DFT-LDA predicts that ordered Mg0.2Hg0.2Zn0.6S (space group R3m) has a calculated band gap of 0.94 eV.
rev-vdW-DF2 gives SiBr4 (space group P21/c) (at 0.5 GPa) (remark: doubtful) a hole effective mass (harmonic mean over directions) of 3.054 m_0.